2H-aluminium nitride, Be-Ca pair (Be$_\text{Al}$–Ca$_\text{Al}$), charge -1, spin 1/2, about C1 symmetry, nucleus: Al with 4 N at 1.86 to 1.90 Å, 1.9 Å from the atom with the most spin; DD-PBE0 on HSE06 geometries; ²⁷Al C$_Q$ -4.36 MHz; integrated spin magnetization in the atom's Voronoi volume -0.001 electrons